compound; symmetry; method; remark; formation energy referenced to the I4̄m2 phases of BaVNiP₂ and BaVNiAs₂ [meV/atom]
Ba2V2Ni2AsP3; C2; SOGGA; doubtful: it includes the strain energy of another functional's geometry; 1.630